Calculated properties

| Compound | Space group | Case | measured | Theory | Remark | ε(0) |
|---|---|---|---|---|---|---|
| Cd5MgS4Se2 | Pmm2 | - | - | r2SCAN | - | 8.8 |
| hexagonal ScCsS2 | P63/mmc | at p = 1.5 GPa | - | r²SCAN+D3(BJ)-ATM | - | 12.8 |
| α-PbO2-type germania | - | - | GeO2 (phase not stated): static permittivity = 7.44 (in the basal plane, 298 K, infrared) | r²SCAN+D3(BJ)-ATM | - | 12.9 |
| monoclinic ScInRb2S4 | P2/m | in the Rb2YScS4 lattice | - | PBEsol | - | 15.9 |
| monoclinic ScLu3N2O3 | Cm | - | - | PBEsol | - | 19.8 |
| Zn3PI3 | Pm | -1.2% uniaxial strain along [100] | - | PBEsol | - | 9.3 |
| trigonal Al6P5As | P3m1 | - | - | PBEsol | - | 10.7 |
| CdB2O4 | Cccm | -0.8% uniaxial strain along [100] | - | r2SCAN | - | 10.2 |
| CdZn2SSe2 | Cm | +3% uniaxial strain along [100] | - | PBEsol | doubtful | 10.7 |
| trigonal Sn2HfO6 | P-31m | ε = +2.4% along [0001], all other strain components zero | - | PBEsol | - | 18.9 |
| 3R β-CuCNS | - | - | - | r2SCAN | - | 5.3 |
| cubic SrSc2O4 (strontium scandate) | Fd-3m | - | - | PBEsol | - | 20.9 |